HSE06 on r2SCAN geometries run on Pb interstitial in a-Si3N4, EF at midgap (remark: not checked against measurements; a learned potential made the glass; no lower charge was tried; the guest binds to a flaw of the glass in some cells) finished: minimum-energy charge state q = 0.00 e
DFT-r2SCAN run on a-InGaO (In:Ga = 3:1), Ga atom (bonded to 4 O; 2.42 Å from the defect) at interstitial H (charge -1; as a hydroxyl; nearest metals Ga at 2.4 Å, Ga at 2.5 Å, In at 2.7 Å, Ga at 2.8 Å and In at 3.0 Å) (remark: such values missed their lab check; a learned potential made the glass; it may ionize in a larger cell; metals trap two of the electrons, and in HSE06 such forms are almost never as stable as charge +1; includes a lasting rearrangement of the glass) finished: ⁷¹Ga C_Q = 14.4 MHz, asymmetry parameter of the nuclear quadrupole interaction = 0.33
r2SCAN-D4//ωB97X-D3(BJ) run on gas-phase dissociative ionization e⁻ + AlMe2(NH2) → AlMe(NH2) + CH3⁺ + 2 e⁻ (remark: not checked against measurements) finished: thermodynamic energy threshold E_thr at 0 K = 13.44 eV
DFT-r2SCAN run on the CsCl-type RuAl(110) / 12.7 Cl atoms per nm² / CsCl-type RuAl(110) junction, listed from the bottom up, close-packed rows parallel (remark: an idealized interface) finished: chlorine net Bader charge per unit area = -8.3 e/nm²
RPBE on rescaled r2SCAN geometries run on TiSi2 [No. 70], self-supporting film (orientation (001), thickness 0.64 nm), a < b < c, 3 atomic layers thick (remark: this method missed its lab check on elements' work functions) finished: Φ = 3.69 eV
DFT-r2SCAN run on anatase (TiO2), nitrogen-nitrogen pair (N_O–N_O), q = +2 finished: mean Bader charge per atom for 2 Ti atoms lying 2.0 Å from the defect center = 2.20 e, mean Bader charge per atom for 4 O atoms lying 2.7 Å from the defect center = -1.17 e, mean Bader charge per atom for 2 O atoms lying 3.0 Å from the defect center = -1.17 e, mean Bader charge per atom for 2 Ti atoms lying 3.3 Å from the defect center = 2.28 e, mean Bader charge per atom for 2 O atoms lying 3.5 Å from the defect center = -1.16 e, mean Bader charge per atom for 4 O atoms lying 3.7 Å from the defect center = -1.17 e
DFT-HSE06 run on InGaZnO4 [No. 10], substitutional chromium on the gallium site (Cr_Ga), Ga and Zn ordered in rows, charge +2, spin 1/2, about Cs symmetry, nucleus: Cr with 5 O at 1.63 to 2.15 Å, part of the defect and with the most spin (remark: transition-metal guests' couplings missed their lab check; the orbital term is left out, and may be large) finished: smallest-magnitude principal HFCC Aii(⁵³Cr) = -0.60 MHz, intermediate-magnitude principal value of the ⁵³Cr hyperfine tensor = -2.78 MHz, ⁵³Cr hyperfine tensor eigenvalue with the largest absolute value = 79.4 MHz, core spin-polarisation contribution to the ⁵³Cr Fermi contact term = 56.8 MHz
harmonic transition-state theory on optB88-vdW//rev-vdW-DF2 run on decomposition of surface-bound CH2ICHO to surface-bound CH2ICH and oxygen adatom on Ru(0001) (remark: the same calculation in rev-vdW-DF2 missed its lab check on barriers; further bonds break past the saddle) finished: log10(k1/s⁻¹), forward step, T = 200 °C = -1.4, log10(k1/s⁻¹), forward step, T = 300 °C = 1.2, log10(k1/s⁻¹), forward step, T = 400 °C = 3.0, lg(k_rev/s⁻¹) at 300 °C, site-normalised, unit coverages = -7.6, log10 of the reactive sticking probability at 300 °C = -0.1
r2SCAN-D4//PBE0-D3(BJ) run on gas-phase reaction BMe2(NHMe) → BHMe2 + HN=CH2 (remark: not checked against measurements) finished: 298 K reaction enthalpy = 251.0 kJ mol⁻¹
HSE06 on r2SCAN geometries run on amorphous In-Ga-Zn oxide (In:Ga:Zn = 1:4:1), In atom (neighbours O at 2.06, 2.07, 2.13, 2.18 and 2.21 Å; nearest metal Ga at 3.08 Å; 4.65 Å from the defect) at an O vacancy (charge +1; the missing O was bonded to 1 In and 3 Ga; nearest metals Ga at 1.8 Å, Ga at 2.1 Å, Ga at 2.5 Å, In at 2.5 Å and Ga at 3.2 Å) (remark: a learned potential made the glass; this form is never the stable one in HSE06) finished: site-projected s spin magnetisation (PAW sphere) = 0.003 electrons, p spin population ρp inside the atom's PAW sphere = 0.000 electrons, d-projected spin population within the atomic PAW sphere = 0.001 electrons
HSE06 on r2SCAN geometries run on Sn-doped GaN (P63mc, 6.25% of Ga sites substituted, 2.7×10²¹ cm⁻³), non-SOC calculation, ordered array of neutral impurities, host at its undoped r2SCAN lattice constants (remark: not checked against measurements) finished: no. of mobile electrons per dopant atom = 1, theoretical host bandgap before doping = 3.199 eV
r2SCAN+SOC run on Sr3Ir4Sn4 [No. 217], r²SCAN geometry finished: mean Fermi velocity vF = 2.46 ×10⁵ m/s